First-principles data

monoclinic Ga8O5(BO4)(BO3)3 (space group No. 8) | r2SCAN | crystal density: 4.35 g/cc | ΔE vs. competing phases: 31 meV atom⁻¹ | cohesive energy (E_coh): 5.51 eV/atom